DFT results

With DFT-r2SCAN, we obtain for SnNb3S6 (space group P6322) an E_f of -1.2 eV atom⁻¹.
Calculations on CsMoO3 (space group P4mm) with rev-vdW-DF2 yield an E_f of -2.0 eV atom⁻¹.
With r2SCAN+rVV10, we obtain for Rb2PtI5 (space group P4/mmm) an E_f of -0.9 eV atom⁻¹.
With DFT-r2SCAN, we obtain for Rb2MoBr6 (space group I4/mmm) an E_f of -1.3 eV atom⁻¹.
Calculations on B2O3 (space group Pbcn) (spin-paired calculation) with DFT-r2SCAN yield an E_f of -2.5 eV atom⁻¹. In the lab, B2O3 (amorphous, vitreous) shows a formation enthalpy of -2.5956 eV/atom (298 K).
Calculations on Cs2MgBr4 (space group I4/mmm) with r2SCAN+rVV10 yield an E_f of -1.9 eV atom⁻¹.
With DFT-r2SCAN, we obtain for TlSr2TaO6 (space group I4/m) an E_f of -2.7 eV atom⁻¹.
Calculations on Si2I3Br2 (space group P-1) with r2SCAN+D4 yield an E_f of -0.4 eV atom⁻¹.